DFT results

compound & symmetry & method & result \\
\hline
Rh5FeNb2 & Pbam, orthorhombic & DFT-r2SCAN & mean Bader basin volume V_Bader of Nb 12.2 Å3; mean Bader basin volume V_Bader of Fe 11.3 Å3; mean Bader basin volume V_Bader of Rh 15.8 Å3 \\
CrSrN2 & Cmce, orthorhombic & DFT-r2SCAN & mean Bader basin volume V_Bader of Sr 17.7 Å3; mean Bader basin volume V_Bader of Cr 8.9 Å3; mean Bader basin volume V_Bader of N 15.9 Å3 \\
BaMgBiSb & I4/mmm & r²SCAN+rVV10 & mean Bader basin volume V_Bader of Ba 29.7 Å3; mean Bader basin volume V_Bader of Mg 7.4 Å3; mean Bader basin volume V_Bader of Bi 41.0 Å3; mean Bader basin volume V_Bader of Sb 54.3 Å3 \\
BaGa2Se4 & Cccm & r²SCAN+rVV10 & mean Bader basin volume V_Bader of Ba 27.7 Å3; mean Bader basin volume V_Bader of Ga 13.9 Å3; mean Bader basin volume V_Bader of Se 35.2 Å3 \\
Al9Ag2Y3 & Immm, orthorhombic & DFT-r2SCAN & mean Bader basin volume V_Bader of Y 16.6 Å3; mean Bader basin volume V_Bader of Ag 26.1 Å3; mean Bader basin volume V_Bader of Al 18.7 Å3 \\
Mo4Sc2Si5 & Ibam, orthorhombic & DFT-r2SCAN & mean Bader basin volume V_Bader of Sc 10.4 Å3; mean Bader basin volume V_Bader of Mo 16.0 Å3; mean Bader basin volume V_Bader of Si 16.4 Å3 \\
Pd5RhSc2 & Pbam, orthorhombic & DFT-r2SCAN & mean Bader basin volume V_Bader of Sc 9.8 Å3; mean Bader basin volume V_Bader of Rh 17.6 Å3; mean Bader basin volume V_Bader of Pd 17.4 Å3 \\
ordered La3Mg0.5Zn1.5 & P2_1/m, monoclinic & DFT-r2SCAN & mean Bader basin volume V_Bader of La 29.1 Å3; mean Bader basin volume V_Bader of Mg 29.9 Å3; mean Bader basin volume V_Bader of Zn 28.5 Å3 \\
ordered In0.5Ga0.5F2 & C2/m, monoclinic & DFT-r2SCAN & mean Bader basin volume V_Bader of In 26.6 Å3; mean Bader basin volume V_Bader of Ga 6.5 Å3; mean Bader basin volume V_Bader of F 13.5 Å3 \\
NpMnNaBr6 & P-31c, trigonal & r²SCAN+U & mean Bader basin volume V_Bader of Na 10.4 Å3; mean Bader basin volume V_Bader of Mn 12.4 Å3; mean Bader basin volume V_Bader of Np 22.4 Å3; mean Bader basin volume V_Bader of Br 40.3 Å3 \\
Ca3In2Bi4 & Pnnm & r²SCAN+rVV10 & mean Bader basin volume V_Bader of Ca 15.8 Å3; mean Bader basin volume V_Bader of In 27.9 Å3; mean Bader basin volume V_Bader of Bi 46.8 Å3 \\
Ca3Au9In2 & Immm & DFT-r2SCAN & mean Bader basin volume V_Bader of Ca 13.8 Å3; mean Bader basin volume V_Bader of Au 24.9 Å3; mean Bader basin volume V_Bader of In 18.4 Å3 \\
La10Os2I15 & P-1 & r²SCAN+rVV10 & mean Bader basin volume V_Bader of La 24.5 Å3; mean Bader basin volume V_Bader of Os 38.0 Å3; mean Bader basin volume V_Bader of I 50.7 Å3 \\
PdCo2Sc4 & R-3m, rhombohedral & DFT-r2SCAN & mean Bader basin volume V_Bader of Sc 12.3 Å3; mean Bader basin volume V_Bader of Co 26.0 Å3; mean Bader basin volume V_Bader of Pd 23.5 Å3 \\
InMg2Sc & Cmcm, orthorhombic & DFT-r2SCAN & mean Bader basin volume V_Bader of Sc 14.9 Å3; mean Bader basin volume V_Bader of Mg 11.2 Å3; mean Bader basin volume V_Bader of In 47.3 Å3 \\
La5Si2 & C2/c & DFT-r2SCAN & mean Bader basin volume V_Bader of La 31.3 Å3; mean Bader basin volume V_Bader of Si 34.3 Å3 \\